## HfC2 in P6/mmm, No. 191, lattice parameters set to HfB2 values
rSCAN results
density of states N(E) averaged over approximately EF ± 0.2 eV: 0.284 states/eV per atom
average Fermi velocity: 8.526 10⁵ m/s

## CuNi3 in Cmmm, No. 65
PBEsol results
density of states N(E) averaged over approximately EF ± 0.2 eV: 1.325 states/eV per atom
average Fermi velocity: 2.640 10⁵ m/s
electron spin polarization in an energy window around EF: -66.69 %
highest spin moment of any atom: 0.621 μB

## ScY2NaS4 in C2/m, No. 12, uniaxial [010] strain of +3%
r²SCAN results
remark: doubtful: the average over energy may be far from the value at the Fermi level itself, and can even change the other way
density of states N(E) averaged over approximately EF ± 0.2 eV: 0.344 states/eV per atom

## Sc2PCl in Fmmm, No. 69, pressurized to 3 GPa
PBEsol results
density of states N(E) averaged over approximately EF ± 0.2 eV: 0.608 states/eV per atom

## AuInO in Cmme, No. 67
PBE results
remark: doubtful
density of states N(E) averaged over approximately EF ± 0.2 eV: 0.080 states/eV per atom

## Sn2Hg2SeTe3 in P4/mmm, No. 123
WC results
density of states N(E) averaged over approximately EF ± 0.2 eV: 0.339 states/eV per atom

## WP in P-6m2, No. 187
r²SCAN results
density of states N(E) averaged over approximately EF ± 0.2 eV: 0.371 states/eV per atom
average Fermi velocity: 6.916 10⁵ m/s

## Al5Nb3 in Pmmm, No. 47
LAK results
density of states N(E) averaged over approximately EF ± 0.2 eV: 0.468 states/eV per atom

## Nb3TaN4 in Pm, No. 6, uniaxial [010] strain of +0.5%
PBE results
density of states N(E) averaged over approximately EF ± 0.2 eV: 0.295 states/eV per atom

## NbHfN2 in C2/m, No. 12
WC results
density of states N(E) averaged over approximately EF ± 0.2 eV: 0.226 states/eV per atom

## Ni2FeMn in I-4m2, No. 119, (001)-plane biaxial strain: +2.4%
PBE results
remark: not the ground state
density of states N(E) averaged over approximately EF ± 0.2 eV: 0.936 states/eV per atom
average Fermi velocity: 2.247 10⁵ m/s
electron spin polarization in an energy window around EF: -13.42 %
highest spin moment of any atom: 3.006 μB

## TiN in Fm-3m, on the lattice of InN
SCAN results
density of states N(E) averaged over approximately EF ± 0.2 eV: 0.627 states/eV per atom
average Fermi velocity: 5.185 10⁵ m/s

## NbHfSn2O6 in P4/mmm, No. 123
RPBE results
density of states N(E) averaged over approximately EF ± 0.2 eV: 0.346 states/eV per atom

## GaInAsSb in R3m, No. 160, (0001)-plane biaxial strain: -1%
r²SCAN results
density of states N(E) averaged over approximately EF ± 0.2 eV: 0.071 states/eV per atom

## NiAuSn2 in P-3m1
PBEsol results
density of states N(E) averaged over approximately EF ± 0.2 eV: 0.448 states/eV per atom
average Fermi velocity: 7.376 10⁵ m/s

## WNbS4 in P-6m2, No. 187
r²SCAN results
density of states N(E) averaged over approximately EF ± 0.2 eV: 0.443 states/eV per atom

## FeCoGa2 in Pmc21
PBE results
density of states N(E) averaged over approximately EF ± 0.2 eV: 0.820 states/eV per atom
electron spin polarization in an energy window around EF: -50.06 %
highest spin moment of any atom: 2.086 μB

## B2 AlCo, uniaxial [111] strain of +3%
r²SCAN results
density of states N(E) averaged over approximately EF ± 0.2 eV: 0.386 states/eV per atom
average Fermi velocity: 3.265 10⁵ m/s

## NiPd in P-6m2, No. 187
r²SCAN results
density of states N(E) averaged over approximately EF ± 0.2 eV: 1.376 states/eV per atom
average Fermi velocity: 2.375 10⁵ m/s
electron spin polarization in an energy window around EF: -80.86 %
highest spin moment of any atom: 0.911 μB

## Sn2RbPCl6 in P4/mmm, No. 123
PBEsol results
density of states N(E) averaged over approximately EF ± 0.2 eV: 1.425 states/eV per atom

## PtVSr2O6 in P4/mmm, No. 123
PBE results
remark: doubtful
density of states N(E) averaged over approximately EF ± 0.2 eV: 0.170 states/eV per atom
electron spin polarization in an energy window around EF: 10.51 %
highest spin moment of any atom: 0.185 μB

## NbMoS2Se2 in P-6m2, No. 187
rSCAN results
density of states N(E) averaged over approximately EF ± 0.2 eV: 0.435 states/eV per atom

## Pt4GeSi3 in Pm, No. 6, (001)-plane biaxial strain: -1%
PBE results
density of states N(E) averaged over approximately EF ± 0.2 eV: 0.245 states/eV per atom
strain energy per atom: 2.503 meV atom⁻¹
average in-plane stress (σxx + σyy)/2 (tensile > 0): -2.484 GPa

## Pb3RhLa in I4mm, No. 107
PBEsol results
density of states N(E) averaged over approximately EF ± 0.2 eV: 0.378 states/eV per atom
intraband plasma frequency ωp (isotropic average): 3.121 eV
in-plane Drude plasma frequency: 3.130 eV
Drude plasma energy ħω_p along the c axis: 3.103 eV
direction-averaged ρλ: 26.48 10⁻¹⁶ Ω m²
in-plane ρ0 × λ (⊥ c): 27.02 10⁻¹⁶ Ω m²

## Nb2SrPbO6 in P4/mmm, No. 123
LAK results
density of states N(E) averaged over approximately EF ± 0.2 eV: 0.313 states/eV per atom

## Co3IrGeSi3 in Pm, No. 6
PBEsol results
density of states N(E) averaged over approximately EF ± 0.2 eV: 0.456 states/eV per atom
electron spin polarization in an energy window around EF: -22.24 %
highest spin moment of any atom: 0.321 μB

## CuAgTi2 in P4mm, No. 99
PBEsol results
density of states N(E) averaged over approximately EF ± 0.2 eV: 0.583 states/eV per atom
average Fermi velocity: 3.719 10⁵ m/s

## CrRuCl3Br3 in R3
rev-vdW-DF2 results
density of states N(E) averaged over approximately EF ± 0.2 eV: 0.760 states/eV per atom
electron spin polarization in an energy window around EF: 94.32 %
highest spin moment of any atom: 2.826 μB

## GaPd2Sb in Pmn21, No. 31, lattice parameters set to Ni2GaSb values
PBEsol results
density of states N(E) averaged over approximately EF ± 0.2 eV: 0.215 states/eV per atom

## TiWO4 in I-4m2, No. 119, under +3.6% shear between [100] and [001]
LDA results
density of states N(E) averaged over approximately EF ± 0.2 eV: 0.329 states/eV per atom

## Fe3MnB4 in Pm, No. 6, (001)-plane biaxial strain: -1%
PBE results
density of states N(E) averaged over approximately EF ± 0.2 eV: 0.602 states/eV per atom
electron spin polarization in an energy window around EF: -68.47 %
highest spin moment of any atom: 1.667 μB

## Ru5Nb2Ti3 in P2/m, No. 10
LDA results
density of states N(E) averaged over approximately EF ± 0.2 eV: 0.736 states/eV per atom